First-principles data

We ran LDA on ThAsTe (P4/nmm, #129) and found that its density of states within about 0.4 eV of the Fermi level is 0.298 states/eV per atom.
We ran r2SCAN on C-site N in HfWCGe (R3m, #160) (1 out of 7) and found that its substitution energy is -0.40 eV.
We ran PBEsol on the (110) surface of AlInGaPSb2 (C2221, #20) (thickness t = 11.5 Å) and found that its surface energy is 0.62 J/m2.
We ran PBE on the (11-20) surface of Ga2NAs (P3m1, #156) (thickness t = 7.3 Å) and found that its electron affinity is 4.42 eV.
When the (110) surface of Cu2HgZn (Pmmm, #47) (thickness t = 4.3 Å) is calculated with PBEsol, the calculated band gap is 0.00 eV.
We ran PBEsol on TaSi3C2Ge2 (Cm, #8) and found that its density of states within about 0.4 eV of the Fermi level is 0.257 states/eV per atom.
When a sheet of Sb2SeTe2 (R3m) (3 layers) is calculated with PBEsol+D3(BJ) (remark: doubtful), the electron affinity is 5.18 eV.
When Ti5C2N3 (C2/m) is calculated with PET-OMAD-S (machine-learned potential), the formation energy is -1.60 eV/atom.